First-principles data

formula	space group	case	theory	remark	result
delta′-Ti2N	I41/amd	-	HSEsol	-	density of states within about 0.4 eV of the Fermi energy 0.292 states/eV per atom
Ge7Si4C3	Cm	Sn substituting for C (site 1 of 3), 1 in 9	r²SCAN	-	density of states within about 0.4 eV of the Fermi energy 0.056 states/eV per atom
A15 Ta3Au	-	substitutional vanadium on the Au site, 25% V	GGA-PBEsol	-	density of states within about 0.4 eV of the Fermi energy 0.817 states/eV per atom
Ta2VMn3	P6_3/mmc	-	r²SCAN	doubtful	density of states within about 0.4 eV of the Fermi energy 0.781 states/eV per atom; spin polarization ratio near the Fermi energy 26.11 %; max. atomic spin moment m_s 2.180 μB
Ba2Pt5Cu5	Pmmm	neutral Cu monovacancy (V(Cu)) (next to 4 Cu and 4 Pt), 24-atom cell	vdW-DF3-opt2	-	density of states within about 0.4 eV of the Fermi energy 0.453 states/eV per atom
TcBr3	Pmmn	neutral Br monovacancy (V(Br)) (site 3 of 4), 32-atom cell	optB88-vdW	-	density of states within about 0.4 eV of the Fermi energy 0.968 states/eV per atom
Mn23C6	Fm-3m	substitutional Cu on the Mn site (Cu(Mn)) (12-fold site), 1 in 23	r²SCAN	doubtful	density of states within about 0.4 eV of the Fermi energy 0.731 states/eV per atom; spin polarization ratio near the Fermi energy 18.94 %; net μ_spin per cell 22.05 μB; max. atomic spin moment m_s 3.479 μB
AgCu5P	P4/mmm	-	GAM	-	density of states within about 0.4 eV of the Fermi energy 0.320 states/eV per atom
Sr2Pd5Au5	Pmmm	Ba substituting for Sr (next to 6 Au and 12 Pd), 1 in 4	r²SCAN	-	density of states within about 0.4 eV of the Fermi energy 0.409 states/eV per atom
TaNb3C4	Pm-3m	substitutional W on the Ta site (W(Ta)), 1 in 4	WC	-	density of states within about 0.4 eV of the Fermi energy 0.352 states/eV per atom
Au5Sn	R32	Na substituting for Sn, 1 in 4	HISS	doubtful	density of states within about 0.4 eV of the Fermi energy 0.270 states/eV per atom
Ba3Sc2BiO9	P-3m1	neutral Sc on the Ba site (Sc(Ba)) (site 1 of 2), 30-atom cell	HSE	-	density of states within about 0.4 eV of the Fermi energy 0.386 states/eV per atom
Ni6Zn2C	P4/mmm	neutral O interstitial, 36-atom cell	GGA-PBEsol	doubtful: the average over energy may be far from the value at the Fermi level itself, and can even change the other way	density of states within about 0.4 eV of the Fermi energy 0.585 states/eV per atom
EuMgAl3	F222	-	SCAN+rVV10	-	density of states within about 0.4 eV of the Fermi energy 1.187 states/eV per atom; spin polarization ratio near the Fermi energy 79.41 %; max. atomic spin moment m_s 6.608 μB
Pd4Cd3Ag2	Immm	-	GGA-PBEsol	-	density of states within about 0.4 eV of the Fermi energy 0.340 states/eV per atom; mixing energy relative to Pd4Ag5 and Pd4Cd5 in the I4/mmm structure -44.84 meV/atom
Ti3MoRu2	P4/mmm	-	MS0	-	density of states within about 0.4 eV of the Fermi energy 0.651 states/eV per atom
La2Pt5Zn5	Pmmm	substitutional Ag on the Pt site (Ag(Pt)) (next to 6 Zn), 1 in 10	HSE12s	-	density of states within about 0.4 eV of the Fermi energy 0.402 states/eV per atom
Ca3Zn5Ru2O12	R32	-	GGA-PBEsol	doubtful	density of states within about 0.4 eV of the Fermi energy 0.325 states/eV per atom
NiBi2O6	Pnnm	neutral Bi interstitial, 36-atom cell	GGA-PBEsol	-	density of states within about 0.4 eV of the Fermi energy 0.287 states/eV per atom
HfNi3Zn2	P-3m1	substitutional Cu on the Zn site (Cu(Zn)) (next to 3 Hf, 8 Ni and 3 Zn), 1 in 12	GGA-PBEsol	-	density of states within about 0.4 eV of the Fermi energy 0.606 states/eV per atom
TaPt2Ni	Pmmn	Nb substituting for Ta, 1 in 8	HSE	-	density of states within about 0.4 eV of the Fermi energy 0.353 states/eV per atom
PdNiIn2	Fm-3m	neutral Ni on the Pd site (Ni(Pd)), 32-atom cell	r²SCAN	-	density of states within about 0.4 eV of the Fermi energy 0.426 states/eV per atom
La6P5S	C2/m	-	SG4	-	density of states within about 0.4 eV of the Fermi energy 0.211 states/eV per atom
Hf2CrN3	P-3m1	substitutional Al on the Cr site (Al(Cr)), 1 in 8	GGA-PBEsol	-	density of states within about 0.4 eV of the Fermi energy 0.274 states/eV per atom; spin polarization ratio near the Fermi energy -33.40 %; net μ_spin per cell 12.3 μB; max. atomic spin moment m_s 1.823 μB